{"formula": "Ta4N5", "sg": "No. 87", "case": "As substituting for N (AsN) (4-fold site), 1 in 20", "xc": "r²SCAN", "DOS within ~0.4 eV of E_F [states/eV per atom]": 0.257}
{"formula": "Co2Pt", "sg": "No. 62", "xc": "r²SCAN", "DOS within ~0.4 eV of E_F [states/eV per atom]": 0.814, "spin polarization near the Fermi level [%]": -71.81, "largest local magnetic moment (spin contribution) [Bohr magnetons]": 2.116}
{"formula": "Ba2Nb5O9", "sg": "No. 123", "xc": "TASK", "DOS within ~0.4 eV of E_F [states/eV per atom]": 0.150}
{"formula": "Pd14CuBi", "sg": "No. 38", "case": "neutral Cu on the Pd site (CuPd) (site 1 of 7), 32-atom cell", "xc": "GGA-PBEsol", "DOS within ~0.4 eV of E_F [states/eV per atom]": 1.280}
{"formula": "Y4Zn3Sn", "sg": "No. 166", "case": "Cd substituting for Sn (CdSn), 25% Cd", "xc": "BEEF-vdW", "DOS within ~0.4 eV of E_F [states/eV per atom]": 0.773}
{"formula": "MgLaNi2Si2", "sg": "No. 164", "case": "neutral La vacancy defect (VLa), 24-atom cell", "xc": "r²SCAN", "DOS within ~0.4 eV of E_F [states/eV per atom]": 0.534}
{"formula": "Ti6Zn5CoN2", "sg": "No. 8", "case": "close pair", "xc": "vdW-DF2", "DOS within ~0.4 eV of E_F [states/eV per atom]": 0.754}
{"formula": "W4CoCuAl10", "sg": "No. 123", "case": "Mo substituting for W (MoW) (next to 8 Al and 4 Co), 25% Mo", "xc": "r²SCAN", "DOS within ~0.4 eV of E_F [states/eV per atom]": 0.256, "spin polarization near the Fermi level [%]": -45.82, "total magnetic moment per cell [Bohr magnetons]": 1.929, "largest local magnetic moment (spin contribution) [Bohr magnetons]": 1.756}
{"formula": "IrCoNi2Al4", "sg": "No. 166", "case": "neutral Ni on the Ir site (NiIr), 32-atom cell", "xc": "HSE", "DOS within ~0.4 eV of E_F [states/eV per atom]": 0.218, "spin polarization near the Fermi level [%]": 9.38, "total magnetic moment per cell [Bohr magnetons]": 9.56, "largest local magnetic moment (spin contribution) [Bohr magnetons]": 1.571}
{"formula": "YPd6Ga4", "sg": "No. 187", "case": "Cd substituting for Ga (CdGa) (9-fold site), 1 in 12", "xc": "r²SCAN", "DOS within ~0.4 eV of E_F [states/eV per atom]": 0.382}
{"formula": "Cu4GaGe", "sg": "No. 12", "case": "neutral Ga vacancy defect (VGa), 24-atom cell", "xc": "HSE", "DOS within ~0.4 eV of E_F [states/eV per atom]": 0.231}
{"formula": "Ta2NbMoB4", "sg": "No. 38", "xc": "MN15-L", "DOS within ~0.4 eV of E_F [states/eV per atom]": 0.303}
{"formula": "CrPt6Au", "sg": "P4/mmm", "case": "Ni substituting for Au, 1 in 4", "xc": "GGA-PBEsol", "DOS within ~0.4 eV of E_F [states/eV per atom]": 1.163, "spin polarization near the Fermi level [%]": 26.12, "total magnetic moment per cell [Bohr magnetons]": 8.852, "largest local magnetic moment (spin contribution) [Bohr magnetons]": 2.210}
{"formula": "Ti7VC4", "sg": "No. 160", "xc": "HSE", "DOS within ~0.4 eV of E_F [states/eV per atom]": 0.420}
{"formula": "GeSiC3", "sg": "No. 8", "case": "neutral C vacancy defect (VC) (site 3 of 6), 30-atom cell", "xc": "LDA", "DOS within ~0.4 eV of E_F [states/eV per atom]": 0.139}
{"formula": "La2Au4GaGe3", "sg": "No. 115", "case": "Si substituting for Ga (SiGa), 1 in 4", "xc": "HSEsol", "DOS within ~0.4 eV of E_F [states/eV per atom]": 0.285}
{"formula": "Hf4GeC2Bi", "sg": "P-6m2", "case": "neutral N interstitial, 32-atom cell", "xc": "HSE", "DOS within ~0.4 eV of E_F [states/eV per atom]": 0.310}
{"formula": "ordered Si0.5Ge0.25Sn0.25", "sg": "No. 164", "case": "P substituting for Ge (PGe), 1 in 8", "xc": "GGA-PBEsol", "DOS within ~0.4 eV of E_F [states/eV per atom]": 0.154}
{"formula": "HfRhPdSn", "sg": "No. 216", "case": "neutral Sn vacancy defect (VSn), 32-atom cell", "xc": "HSE", "DOS within ~0.4 eV of E_F [states/eV per atom]": 0.406}
{"formula": "PdNiSb4", "sg": "P21/c", "xc": "LDA", "DOS within ~0.4 eV of E_F [states/eV per atom]": 0.420}
{"formula": "HfPt2Ni", "sg": "P4/mmm", "case": "Ta substituting for Hf, 1 in 8", "xc": "r²SCAN+rVV10", "DOS within ~0.4 eV of E_F [states/eV per atom]": 0.444}
{"formula": "Ti4Co7Ge6", "sg": "No. 229", "xc": "HSE", "DOS within ~0.4 eV of E_F [states/eV per atom]": 0.616}
{"formula": "FeCo3Al2", "sg": "No. 123", "case": "Ir substituting for Co (IrCo) (8-fold site), 1 in 12", "xc": "HSEsol", "DOS within ~0.4 eV of E_F [states/eV per atom]": 0.169, "spin polarization near the Fermi level [%]": 33.42, "total magnetic moment per cell [Bohr magnetons]": 22.31, "largest local magnetic moment (spin contribution) [Bohr magnetons]": 3.240}
{"formula": "Ta2Co3Al3", "sg": "P-4m2", "case": "Ga substituting for Co (next to 4 Al, 4 Co and 4 Ta), 1 in 12", "xc": "GGA-PBEsol", "remark": "doubtful", "DOS within ~0.4 eV of E_F [states/eV per atom]": 0.874, "spin polarization near the Fermi level [%]": -1.75, "total magnetic moment per cell [Bohr magnetons]": 1.246, "largest local magnetic moment (spin contribution) [Bohr magnetons]": 0.954}